Simulation summary

## Cu3In2GaSe6 (P-4m2), neutral In vacancy, 24-atom cell, from the pure elements
PET-OMat-S (machine-learned potential) results
formation energy: 2.57 eV

## TaAl12(001) surface (Im-3, #204), 7.7 Å film
PBE results
surface formation energy: 1.03 J m-2